Calculated properties

When a thin film exposing the (100) face of SrMg2Ag4 (~11 Å thick, indexed on the ordered crystal's axes, outermost Ag replaced by Au) is calculated with LDA, the work function is 4.1 eV.